DFT results

DFT-PBEsol predicts that B4 MgSe (under biaxial strain of +2.4% in the (10-10) plane) (remark: without LO-TO splitting) has a highest phonon wavenumber at q = 0 (without LO–TO splitting) of 285 1/cm. vdW-DF-cx predicts that CaZnO2 (P3121, No. 152) has a calculated band gap E_g of 2.55 eV. DFT-HSE06 gives Sc2HfS4 (Cmmm, No. 65) a formation energy of -1.99 eV/atom. DD-RSH-CAM gives LiBeN (P63/mmc) a calculated band gap E_g of 5.50 eV. M06-SX predicts that BaMn2NAs (I4mm, No. 107) has a calculated band gap E_g of 0.00 eV. RPA@r2SCAN gives TaNb2 (Cmmm, No. 65) a formation energy of 0.01 eV/atom. HSE12s predicts that MgPtPd2 (P4/mmm, No. 123) (under biaxial strain of -1% in the (001) plane) has a cell volume per atom of 15.1 A^3/atom. DFT-PBEsol gives hexagonal close-packed Al an a of 2.841 Å, a length of lattice vector c of 4.667 Å, a calculated density of 2.747 g/cc, an average nearest-neighbor distance of 2.841 Å and a mean interatomic distance between aluminum and its 12 nearest neighbouring atoms of 2.847 Å. Measurements on Al (Fm-3m) find a density of 2698 kg/m³, or 2.698 g/cm³ (293 K).